clean CoSi₂(111) surface with Si–Co–Si trilayer termination, Br atom (in Br2Si; bonded to Si; one of 2 alike) of reacted SiBr4 (split into Br2Si (on Co and Si) and 2 × Br (on Co and Si)), coverage 0.91 per nm² / r²SCAN on r²SCAN+rVV10 geometries (remark: other products may be lower) / initial-state Bader charge of Br (no core hole): -0.64 e / Bader charge on core-ionised Br, counting the hole's positive charge: -0.03 e / Bader electrons gained by the adsorbate upon core-hole creation (overestimates the charge transfer): 0.75
amorphous ternary oxide containing gallium and zinc in a mole ratio of 2 to 1, Ga atom (bonded to 4 O; 3.23 Å from the defect) at an O vacancy (charge 0; the missing O was bonded to 2 Ga and 1 Zn; nearest metals Zn at 1.6 Å, Ga at 1.7 Å, Ga at 2.4 Å, Ga at 3.1 Å and Ga at 3.2 Å) / HSE06 on r²SCAN geometries (remark: such values missed their lab check; a learned potential made the glass) / NQCC C_Q for Ga-71: 14.8 MHz
clean Ge(001)-2×1, gain peak (mostly the Si-H stretch of SiH3 bonded to Si) in the infrared difference spectrum (after less before, reacting groups only, field normal to the surface, 20 cm-1 line width) of the step Si2H6(g) → Si2H5* + H* (at neighbouring atoms of two dimers in one row (bare Ge and bare Ge)), 2.6 nm² cell / r²SCAN+rVV10 (remark: not checked against measurements; the product may have lower forms) / IR band strength gained per cell, quoted for a single line with the same peak height: 12 km/mol
aminated monoclinic HfO2(001), with 3.8 bridging NH2 and 3.8 bridging OH per nm², then modified (NH2 replaced by Cl: 0.9 per nm²), recoil ejection of HfCl from the surface, kick along the outward normal to the group HfCl as a whole, which has 5 Hf-O bonds to the surface and whose Hf lies 2.54 Å below the highest atom, 1.06 nm² cell at 0 K, one trajectory after a recoil of 17.14 eV, the departing fragment being the kicked atoms with any ligands that hung on them, less any that have broken away / r²SCAN molecular dynamics (remark: may be off, as the trajectory didn't conserve energy well) / magnetic moment within the departing fragment's atomic spheres at 281.8 fs: 0.00 Bohr magnetons / magnetic moment within the departing fragment's atomic spheres at 314.8 fs: 0.00 Bohr magnetons / magnetic moment within the departing fragment's atomic spheres at 347.8 fs: 0.00 Bohr magnetons
fluorinated anatase TiO2(001), with 4.7 terminal F per nm², after replacing 1.6 O per nm² by 2 F each, reaction O(surface) + 2 HF(g) → 2 F(surface) + H2O(g), 1.28 nm² cell / RPBE//r²SCAN+rVV10 (remark: not checked against measurements; a rebuilt layer, which a real surface needn't reach) / avg. reaction energy, zero to current coverage: -0.78 eV / mean energy of reaction for raising the coverage from 0.8 per nm² to this value: -0.71 eV
Ru₂Al₃ in I4/mmm, dissolved Sb, rich limits set by the pure elements or spontaneous vacancies, ignoring other compounds / optB86b-vdW on r²SCAN geometries (remark: the same calculation in r2SCAN missed its lab check; this route is in doubt) / activation energy for Ru-vacancy-mediated diffusion at equilibrium under Ru-rich conditions, referenced to the most stable site: 8.23 eV / activation energy for Al-vacancy-mediated diffusion at equilibrium under Ru-rich conditions, referenced to the most stable site: 2.76 eV / activation energy for Ru-vacancy-mediated diffusion at equilibrium under Al-rich conditions, referenced to the most stable site: 3.77 eV / activation energy for Al-vacancy-mediated diffusion at equilibrium under Al-rich conditions, referenced to the most stable site: 3.88 eV
saddle point for the gas-phase IrCl(CO)₃ + Si₂Cl₆ → Ir(SiCl₃)(CO)₃ + SiCl₄ silylation reaction, singlet path, step 2 of 2 / ωB97X-D3(BJ) / bond order (Mayer) of the longer extra carbon–silicon bond joining the two reactants: 0.13 / q_Hirshfeld (first reactant fragment): 0.17 e
(100) ScF₃ at the fivefold site, ligand transfer F* + TiCl4 → Cl* + TiFCl3, which hands Cl to a top Sc atom (originally bonded to 5 F; already with 2 Cl in place of as many F), 1.62 nm² cell / r²SCAN+rVV10 (remark: other bonds change too) / ZPVE correction to ΔE_rxn (separated products relative to separated reactants): 0.01 eV
Si3N4 on the polar faces of Al0.25Ga0.75N, N atom (bonded to 2 H at 1.03 to 1.04 Å, 1 Si at 1.79 Å and 1 Ga at 1.99 Å; bonded to the added H; 1.2 Å into the amorphous Si3N4 from the interface at the metal face (0001) of Al0.25Ga0.75N) at interstitial H (charge +1; 1.8 Å into the amorphous Si3N4 from the interface at the metal face (0001) of Al0.25Ga0.75N) in a stack / HSE06 ΔSCF (remark: atoms' shifts narrowly missed their lab check; one small model of the interface; includes a wider rearrangement of the stack; a bond of the stack has broken; not converged with the cell's size) / N 1s chemical shift relative to the same atom in the absence of the defect: 0.05 eV
bare Ru(0001), O atom (bonded to C and Ru; O-C 1.25 Å, O-Ru 2.11 Å) of intact adsorbed Ru(acac)3, coverage 0.63 per nm² / r²SCAN on r²SCAN+rVV10 geometries (remark: partly dissociated, with a bond stretched by over 18%) / initial-state Bader charge of O (no core hole): -1.19 e / Bader charge on core-ionised O, counting the hole's positive charge: -0.74 e / Bader electrons gained by the adsorbate upon core-hole creation (overestimates the charge transfer): 0.82
Si-O scission of Si(C(CH₃)₃)(OH)₂-OSiH₃ by HF + H₃O⁺, aqueous phase, low-k or silane-monolayer cluster model, 3 further explicit waters, etchant at 1 mol/L, its parts already together, associative path / r²SCAN-D4/SMD//B3LYP-D4 (remark: this method missed its lab check) / relative free energy of the product complex (PC) at 25 °C, with the sum of the isolated reactants set to zero: 8.8 kJ mol⁻¹
aqueous H₂O₂/F⁻ oxidation of the Ge-Si bond in a Ge(SiH₃)₂(OH)-SiH₃ cluster representing SiGe, 3 further explicit waters, etchant at 1 mol/L, its parts already together, multistep oxidation / ωB97M-V/C-PCM//B3LYP-D4 (remark: this method missed its lab check; no saddle was found, so a constrained structure stands in for it) / free energy of the second transition state (Ge–Si bond breaking) relative to the isolated reactants at 25 °C: 21.7 kJ mol⁻¹ / Gibbs energy at 25 °C of the third activated complex (formation of the Si–O bond and transfer of hydrogen) taking the separated reactants as zero: 22.7 kJ mol⁻¹